Calculated properties

## AsGaRa(11-20) (space group P3m1), t_film = 10.9 Å
r2SCAN meta-GGA results
conduction band minimum below the vacuum level: 2.90 eV

## ordered In0.5Ga1.5NAs(11-20) (space group R3m), t_film = 5.4 Å
HSE06 hybrid DFT results
conduction band minimum below the vacuum level: 4.25 eV

## PbSe(11-20) (space group P63/mmc), t_film = 4.2 Å
BLYP results
conduction band minimum below the vacuum level: 3.35 eV
expt.: PbSe (Fm-3m): electron affinity 4.2 eV

## BiInO3(001) (space group Pnma), t_film = 8.4 Å
HSE06 hybrid DFT results
conduction band minimum below the vacuum level: 2.39 eV

## Ca2S6SnZr(010) (space group P21/c), t_film = 7.0 Å
r2SCAN meta-GGA results
conduction band minimum below the vacuum level: 4.59 eV

## Se2V (space group Cmce), sheet, N = 4 layers
HSE06+D3(BJ) results
remark: doubtful
conduction band minimum below the vacuum level: 5.41 eV

## KO(110) (space group Cmce), t_film = 9.6 Å
SCAN+rVV10 results
conduction band minimum below the vacuum level: 0.66 eV

## ClSbTe, neutral Sb vacancy in a sheet, 36-atom simulation cell
r2SCAN meta-GGA results
remark: doubtful
conduction band minimum below the vacuum level: 5.12 eV

## Cd2HgSe2Te(010) (space group Cm), t_film = 4.4 Å
GGA-PBEsol results
conduction band minimum below the vacuum level: 3.81 eV

## Pb2S3Sn(001) (space group Pmmn), t_film = 11.8 Å
GGA-PBEsol results
conduction band minimum below the vacuum level: 3.34 eV

## BaB6 (space group Pm-3m), (311) surface, 5.1 Å film
HSE06 hybrid DFT results
conduction band minimum below the vacuum level: 2.77 eV

## CdSe(110) (space group P42/mnm), t_film = 7.9 Å
GGA-PBEsol results
conduction band minimum below the vacuum level: 4.38 eV
expt.: CdSe (wurtzite, P63mc): electron affinity 4.95 eV (300 K)